Simulation summary

sodium lead iodide (Na2PbI4) (space group Cmmm, #65), -2.4% (001) biaxial strain by HSE => theoretical direct band gap 3.714 eV